Computed values

a-InGaZnO4 (low density, 5.53 g/cc), In atom (with a share of the trapped electrons; neighbours O at 2.14, 2.14, 2.31 and 2.58 Å; H at 2.31 Å; nearest metal Zn at 2.60 Å; 2.27 Å from the defect) at an O vacancy holding one H (charge -1; as H on metal; the missing O was bonded to 1 In and 2 Ga; nearest metals Ga at 1.6 Å, In at 2.3 Å, Ga at 2.6 Å, Zn at 3.5 Å and Ga at 3.5 Å)
functional: HSE06 on r2SCAN geometries
remark: such values missed their lab check, which had only other elements; a learned potential made the glass; metals trap two of the electrons, and in HSE06 such forms are almost never as stable as charge +1; includes a lasting rearrangement of the glass
quadrupole coupling C_Q of ¹¹⁵In: -399 MHz
field-gradient asymmetry η: 0.82